First-principles data

Formula & Symmetry & System & Theory & Remark & Shortest C–N bond length at the defect [angstrom] \\
\hline
β-silicon nitride & P6₃/m & C on the Si site complexed with a Si-site vacancy, charge state -4, C1 symmetry & RPBE at r2SCAN's lattice & the structure may be metastable in r2SCAN; further local modes may be missing & 1.254 \\